rVV10 gives TiMoS3Se [Cm, monoclinic] an electronic density of states near the Fermi level (within about 0.2 eV) of 0.615 states/eV per atom.